[r2SCAN+D3(BJ)] monoclinic C₁₀H₁₀Br₄N₂Pt (C2/m): me* = 2.94 m_0
[rVV10] monoclinic C₂H₁₂Ga₂N₂ (P2₁/c), at 1.5 GPa (remark: doubtful): me* = 1.59 m_0